Calculated properties

HSE06 gives CsTeSe3 in P2_1/c, monoclinic a calculated band gap of 1.30 eV. HSE06 predicts that AuK3I6 in P2_1/c, monoclinic has a calculated band gap of 1.48 eV. evGW0 predicts that TiBaN2 in P4/nmm, tetragonal has a calculated band gap of 2.00 eV. HSE06 gives BiCu3Te3 in R-3 a calculated band gap of 1.02 eV. r²SCAN+rVV10 predicts that Al5As3S3 in Pmm2, orthorhombic has a calculated band gap of 1.87 eV. DD-r²SCANH with spin-orbit coupling gives Ag2SrSiSe4 in I222, orthorhombic a calculated band gap of 1.32 eV. G0W0 with spin-orbit coupling predicts that NbBrCl4 in P-1, triclinic has a calculated band gap of 3.75 eV. HSE06 predicts that Cu2BeGeS4 in I-42m has a calculated band gap of 1.51 eV. HSE06 gives layered perovskite MgRb2F4 a calculated band gap of 8.74 eV. PBEsol gives ZnCu24Ba7O32 in Fmm2, orthorhombic a calculated band gap of 0.00 eV. r²SCAN+rVV10 gives Ag16PdSn7Se16S8 in P1 a calculated band gap of 0.13 eV. HSE06 predicts that Mn8Sr8LiNa7H48 in Cm, monoclinic has a calculated band gap of 2.51 eV. HSE06 gives Al24Ga7NiN32 in Cm, monoclinic a calculated band gap of 2.79 eV. HSE06 predicts that kanonaite (AlMnSiO5) has a calculated band gap of 3.95 eV. HSE06 predicts that NaClO4·2H2O in P-1, triclinic has a calculated band gap of 7.58 eV. HSE06+D3 predicts that InSb3S6 in Cmc2_1, orthorhombic (without spin polarization) has a calculated band gap of 1.99 eV. r²SCAN+rVV10 predicts that LaSbS3 in P2_1/c, monoclinic has a calculated band gap of 1.81 eV. HSE06 gives V3InO9 in C2/c, monoclinic a calculated band gap of 4.20 eV. r²SCAN+rVV10 gives La4SbTe3 in I4/mmm, tetragonal a calculated band gap of 0.00 eV. HSE06 gives HgCu2GeSeS3 in Pmn2_1, orthorhombic a calculated band gap of 0.97 eV. HSEsol predicts that MgLuKSe3 in Cmcm, orthorhombic has a calculated band gap of 3.27 eV. HSE06 predicts that Ga2MgSiN4 in Pmn2_1, orthorhombic has a calculated band gap of 4.44 eV. GW (G0W0 from r²SCAN) gives Pb3Se2O6I2 in C2/c, monoclinic (start: r²SCAN) a calculated band gap of 4.41 eV. HSE06 gives Al4CdSb4S in R3m, rhombohedral a calculated band gap of 1.35 eV.